DFT results

Compound	Space group	System	Method	Ballistic-limit conductance per cross-sectional area, current crossing the (0001) plane [×10¹⁵ S/m²]	Ballistic-limit conductance per cross-sectional area, current crossing the (10-10) plane [×10¹⁵ S/m²]	Ballistic-limit conductance per cross-sectional area, current crossing the (11-20) plane [×10¹⁵ S/m²]	Ballistic-limit conductance per cross-sectional area, current crossing the (10-11) plane [×10¹⁵ S/m²]
RuHfGe	P-62m	relaxed using the r2SCAN functional	r2SCAN + SOC	0.754	0.180	0.177	0.651